DFT (r2SCAN) gives In2Ir (Fm-3m) an elastic tensor component C44 of 36.42 GPa, a Poisson's ratio (Voigt–Reuss–Hill average) of 0.366, a longitudinal sound velocity vl (polycrystalline) of 3.927 km/s, a transverse sound velocity vt of the polycrystalline aggregate of 1.804 km/s and an elastic Debye temperature θD of 217.8 K. DFT (PBEsol) predicts that SnPdBa (P6_3/mmc) has a compression modulus of 51 GPa. hybrid DFT (HSE06) predicts that Cu2NiSiO4 (P2/m) has a total magnetic moment per atom of 0.2 μ_B/atom. GW (G0W0 from HSE06) gives CrW2Se4Te2 (P3m1) (-3.6% uniaxial strain along [0001], other dimensions held) (remark: not the ground state; doubtful: the differences between the cells may be largely numerical noise or rounding) a theoretical band gap of 0.9 eV. DFT (PBEsol) predicts that SnBa2O4 (Fddd) (remark: doubtful) has an orientationally averaged effective hole mass (harmonic average) of 1.807 m_e. hybrid DFT (HSE06) gives IrTiGe (F-43m) a formation energy per atom of -0.8 eV/atom. hybrid DFT (HSE06) gives Ag3LiO2 (Amm2) a theoretical band gap of 0.4 eV. rev-vdW-DF2 gives Nb2BaO6 (P4/mmm) (remark: doubtful) an orientationally averaged effective hole mass (harmonic average) of 1.397 m_e.